DFT results

berndtite (SnS<sub>2</sub>) in P-3m1 by DFT-r2SCAN → mean atomic volume 24.4 Å^3/atom
SnP in I4mm by DFT-PBEsol → G-modulus 40 GPa, Young's modulus 101 GPa
trigonal Bi<sub>2</sub>Te<sub>3</sub> in P-3m1, temperature: 600, bands: hse06, doping: 19 by Boltzmann transport in two models of scattering (r2SCAN's bands fitted to HSE06's, with spin-orbit coupling) → two-signed S(600 K) 82 μV/K
monoclinic Zn(OH)<sub>2</sub>·H<sub>2</sub>O in Cc by DFT-r2SCAN → high-frequency dielectric constant ε<sub>∞</sub> (r2SCAN) 2.52
tetragonal Zn<sub>4</sub>CuO<sub>5</sub> in I-4, temperature: 300 by Boltzmann equation in PET-MAD, on a structure that the potential relaxed and DFT didn't → average phonon thermal conductivity at 300 K from Boltzmann transport with an ML potential 7.17 W/m-K, lattice thermal conductivity (LTC) along the highest-LTC direction, MLFF-based BTE, 300 K 7.32 W/m-K, lattice thermal conductivity along the least conductive direction at 300 K (BTE, machine-learned potential) 6.87 W/m-K, κ<sub>L</sub> anisotropy (max/min) at 300 K from the phonon BTE with an ML potential 1.07, direction-averaged LTC in the isotopically pure limit at 300 K (MLP-based phonon BTE) 7.29 W/m-K, phonon ⟨Γ/ω⟩ at 300 K (MLIP, BTE) 2.00 %
tetragonal Pt<sub>4</sub>SeS<sub>3</sub> in P-42m by Meep, on r2SCAN with the gap of HSE06 → wire-grid polarizer extinction ratio at 193 nm 36.4 dB, transmission of the wire grid at 193 nm 27 %
cubic Al<sub>3</sub>FeN<sub>4</sub> in P-43m by DFT-HSE06 → theoretical minimum direct energy gap 3.00 eV
monoclinic TiB<sub>2</sub>O<sub>5</sub> in P2<sub>1</sub>/c by DFT-r2SCAN → incompressibility 204 GPa
orthorhombic CdAu<sub>5</sub>Si in Cmcm by DFT-r2SCAN → incompressibility 114 GPa
hexagonal Zn<sub>3</sub>CuNb<sub>2</sub> in P6<sub>3</sub>/mmc by DFT-r2SCAN (remark: the magnetic order is undecided) → site magnetic moment (max.) 0.08 μB, saturation magnetisation μ_0M_s 0.03 T, magnitude of the spin polarisation of the Fermi-level density of states 34 %, FM stabilisation energy against the most favourable competing order 1 meV per magnetic atom
ScAlO3 in Pnma, temperature: 300 by Boltzmann equation in PET-MAD, on a structure that the potential relaxed and DFT didn't → average phonon thermal conductivity at 300 K from Boltzmann transport with an ML potential 11.85 W/m-K, lattice thermal conductivity (LTC) along the highest-LTC direction, MLFF-based BTE, 300 K 12.93 W/m-K, lattice thermal conductivity along the least conductive direction at 300 K (BTE, machine-learned potential) 11.21 W/m-K, κ<sub>L</sub> anisotropy (max/min) at 300 K from the phonon BTE with an ML potential 1.15, direction-averaged LTC in the isotopically pure limit at 300 K (MLP-based phonon BTE) 11.85 W/m-K, phonon ⟨Γ/ω⟩ at 300 K (MLIP, BTE) 1.16 %
cubic ZnBiBa<sub>2</sub>O<sub>6</sub> in Fm-3m by DFT-r2SCAN → incompressibility 109 GPa